Calculated properties

With B3PW91, we obtain for Cu2S [Pn-3m] (-1.5% biaxial strain in the (001) plane) a calculated band-gap energy of 2.64 eV. In the lab, unstrained Cu2S (phase not stated) shows a band gap of 1.2 eV (0 K). Calculations on tetragonal NaNi4F13 [I-4] with PBE+U yield a net spin moment of 0.00 Bohr magnetons per atom. With r2SCAN+D3(BJ), we obtain for trigonal Mg2GeO4 [P-3m1] a direction-averaged hole mass mh (harmonic mean) of 8.794 m_0. With PET-OMat-S+D3(BJ) (machine-learned potential), we obtain for rhombohedral MgSiN2 [R3m] (-1.5% biaxial strain in the (0001) plane) an energy relative to the unstrained structure of 6.084 meV per atom and a half-trace of the in-plane stress tensor (compression negative) of -6.186 GPa. Calculations on tetragonal ordered Ga0.2Sc0.8N [I4/m] with GGA-PBEsol yield an incompressibility of 212 GPa. With PBE+rVV10L, we obtain for trigonal ordered SnS0.5Se1.5 [P-3m1] (P-3m1 order with 12% unlike pairs) (remark: doubtful: it includes the strain energy of another functional's geometry) a configurational energy (P3m1 ordering taken as zero) of 0.098 meV per atom. With LDA, we obtain for delta-TiH2 a D(E) averaged from about 0.2 eV below to about 0.2 eV above EF of 0.586 states/eV per atom and a ⟨vF⟩ of 1.899 10⁵ m/s. Calculations on orthorhombic SiHfSe4 [Cmmm] with GGA-PBE (remark: without LO-TO splitting) yield a highest-frequency Γ mode without LO–TO splitting of 357 cm-1. Calculations on hexagonal Nb2MoN3 [P-6m2] (-1.5% uniaxial strain along [1-100]) with r²SCAN yield a cell length a of 2.921 Å, a c lattice constant of 16.69 Å, a theoretical density of 8.631 g cm⁻³, a mean nearest-neighbour (NN) spacing of 2.167 Å, a shortest bond length from Nb to its first coordination sphere of 2.185 Å and a maximum first-shell bond length around niobium of 2.222 Å. Calculations on trigonal LaYGa2O6 [P-3m1] with GGA-PBE (remark: doubtful) yield a direction-averaged hole mass mh (harmonic mean) of 1.963 m_0. With GGA-PBE, we obtain for CsCl-type ScCu a D(E) averaged from about 0.2 eV below to about 0.2 eV above EF of 0.705 states/eV per atom and a ⟨vF⟩ of 4.766 10⁵ m/s. Calculations on Ag2Te [I4/mmm] with LDA (VWN) (remark: doubtful: it includes the strain energy of another functional's geometry) yield a ΔE (vs. P21/c phase) of 89.71 meV per atom.